Crystal	Case	Method	Remark	Result
KSbO3/Sr0.5Ca0.5TiO3 on Sr0.5Ca0.5TiO3(001)	-	a dielectric-dependent hybrid + spin-orbit coupling	this method failed a lab check: barrier for electrons	conduction band offset of Sr0.5Ca0.5TiO3 with respect to KSbO3 2.608 eV
a-SiO2/mostly crystalline HfO2 interface with a 75/25 Lu/La mixed-oxide layer	-	r²SCAN with HSE06's opening	a learned potential made the glass	theoretical slab E_g 4.987 eV
Hf5Te4(110)/HfS3(001)	-	r²SCAN+rVV10 with HSE06 band edges	this method failed a lab check: a barrier's change between two metals on one substrate	Schottky barrier to the conduction band 0.10 eV; Schottky barrier to the valence band 1.84 eV
Hg0.25Mg0.75S0.0625Se0.9375/In0.5Al0.4375Ga0.0625P0.8125Sb0.1875 heterostructure, coherently strained to (110)-oriented Zn0.1875Mg0.8125Se	-	HSE06 + spin-orbit coupling	this method failed a lab check: barrier for electrons	conduction band offset of In0.5Al0.4375Ga0.0625P0.8125Sb0.1875 with respect to Hg0.25Mg0.75S0.0625Se0.9375 0.419 eV
NiSi2(111)/LiGa(111) interface	-	r²SCAN+rVV10	-	interface separation energy 1.44 J/m2; shortest nearest-neighbor distance across the interface 2.50 Å; work function of NiSi2 minus that of LiGa 1.43 eV
P42/mnm Ti2N(210) on Fm-3m ThP(100)	-	r²SCAN+rVV10	-	interface separation energy 2.36 J/m2; shortest nearest-neighbor distance across the interface 2.50 Å; work function of Ti2N minus that of ThP 1.11 eV
Be3Tl on amorphous ZrO2	-	r2SCAN	a learned potential made the glass	vacuum WF of the gate electrode with the dielectric removed 4.109 eV; W_sep (unrelaxed) 2.564 J/m2
MnSb(10-11)/BaS3(100) interface	-	r²SCAN+rVV10	-	shortest nearest-neighbor distance across the interface 2.30 Å; interfacial dipole shift -0.81 eV
Mg3Sb2(0001)/SnS(100) interface	-	r²SCAN+rVV10	-	interface separation energy 0.62 J/m2; shortest nearest-neighbor distance across the interface 2.60 Å; interfacial dipole shift -0.24 eV
LiC(011)/RuGe(100) interface	-	r²SCAN+rVV10 with HSE06 band edges	-	valence band offset of LiC with respect to RuGe -2.96 eV; conduction band offset of LiC with respect to RuGe 1.14 eV
a-SiO2/mostly crystalline HfO2 interface with a 50/50 Ca/Sr mixed-oxide layer	-	r²SCAN with HSE06's opening	a learned potential made the glass	theoretical slab E_g 4.787 eV
Ca2N on AlGaN2(000-1)	-	r2SCAN	-	interface energy per unit area 0.82 J/m2
WSi2N4/BiI3 bilayer	-	r²SCAN+rVV10 with HSE06 band edges	this method failed a lab check: barrier for holes	valence band offset of BiI3 with respect to WSi2N4 -1.124 eV
fcc Co(100)/SrTiO3(100)	-	r²SCAN+rVV10 with HSE06 band edges	this method failed a lab check: a barrier's change between two metals on one substrate	Schottky barrier to the conduction band 0.42 eV; Schottky barrier to the valence band 2.91 eV
Cu2GeTe3(010)/ScAlO3(001) interface	-	r²SCAN+rVV10	-	shortest nearest-neighbor distance across the interface 1.98 Å; interfacial dipole shift 0.27 eV
PrMg(100)/MoSe2(0001) interface	-	r²SCAN+rVV10	-	shortest nearest-neighbor distance across the interface 2.95 Å; interfacial dipole shift -1.79 eV
Pd(111)/ZnGeO3(0001) interface	-	r²SCAN+rVV10	-	shortest nearest-neighbor distance across the interface 2.52 Å; interfacial dipole shift 0.56 eV
Fe(110)/MoO3(100)	-	r²SCAN+rVV10 with HSE06 band edges	this method failed a lab check: a barrier's change between two metals on one substrate	Schottky barrier to the conduction band 0.16 eV; Schottky barrier to the valence band 3.04 eV
Zr3Ni gate on a-HfSiO4	-	r2SCAN	a learned potential made the glass; this method failed a lab check: effective work function on HfO₂	EWF 3.983 eV
Ta2O5(100)/GeS(100) interface	-	r²SCAN+rVV10	-	interface separation energy 0.38 J/m2; shortest nearest-neighbor distance across the interface 2.48 Å; interfacial dipole shift 0.12 eV
α-Ga2O3(0001) with an Os overlayer	-	r²SCAN with HSE06 band edges	this method failed its lab check	Schottky barrier to the conduction band 0.42 eV; Schottky barrier to the valence band 4.21 eV
amorphous Sc0.9Mg0.1O1.45 on GaN	-	dielectric-dependent PBE0	a learned potential made the glass	theoretical E_g,ins 5.967 eV
a-MgO0.61N0.26/1L WSe2 insulator-semiconductor interface	-	r²SCAN with hybrid band edges	a learned potential made the glass; this method failed its lab check	conduction band offset (barrier for electrons) 1.495 eV; valence band offset (barrier for holes) -0.004 eV
ZrSi2(021)/GaAs(110) interface	-	r²SCAN+rVV10	-	shortest nearest-neighbor distance across the interface 2.31 Å; interfacial dipole shift 0.46 eV
P21/m ZrS3(001) on I41/amd TiO2(101)	-	r²SCAN+rVV10 with HSE06 band edges	-	valence band offset of ZrS3 with respect to TiO2 1.45 eV; conduction band offset of ZrS3 with respect to TiO2 -0.18 eV
P21/m Y2S3(10-1) on Pm-3m KMgF3(100)	-	r²SCAN+rVV10 with HSE06 band edges	-	valence band offset of Y2S3 with respect to KMgF3 4.74 eV; conduction band offset of Y2S3 with respect to KMgF3 -2.72 eV
selenium occupying the arsenic site at the boundary between the Al0.25Ga0.75As layer and the underlying GaAs(001)	areal density 1.56 × 10¹⁴ cm⁻²	HSE06	-	interface segregation energy with respect to a bulk-like site in GaAs -0.04 eV; interface segregation energy with respect to a bulk-like site in Al0.25Ga0.75As 0.01 eV; site-energy difference ΔE (Al0.25Ga0.75As interior − GaAs interior) -0.04 eV
1L Bi2Se3 contacted by Cr(100)	-	r²SCAN+rVV10 with HSE06 band edges	the sheet didn't stay whole; this method failed a lab check: a barrier's change between two contacts, against spectra	Schottky barrier to the valence band 1.216 eV
tetragonal MoO2(100)/AlInN2(010) [wurtzite (10-10)]	-	r²SCAN+rVV10 with HSE06 band edges	this method failed a lab check: a barrier's change between two metals on one substrate	Schottky barrier to the conduction band 0.92 eV; Schottky barrier to the valence band 1.59 eV
Mo0.25W0.75S2 on MoTeS	-	r²SCAN+rVV10	-	interfacial binding energy (E_b) 17.95 meV/Å²; interlayer distance 3.354 Å; dipole-induced potential step at the interface -0.069 eV
1L HfS2 contacted by Cd(10-10)	-	r²SCAN+rVV10 with HSE06 band edges	this method failed a lab check: a barrier's change between two contacts, against spectra	Schottky barrier to the conduction band 0.24 eV; Schottky barrier to the valence band 1.814 eV
Ba2In2O5(100)/KMnF3(100) interface	-	r²SCAN+rVV10 with HSE06 band edges	-	valence band offset of Ba2In2O5 with respect to KMnF3 1.12 eV; conduction band offset of Ba2In2O5 with respect to KMnF3 -1.78 eV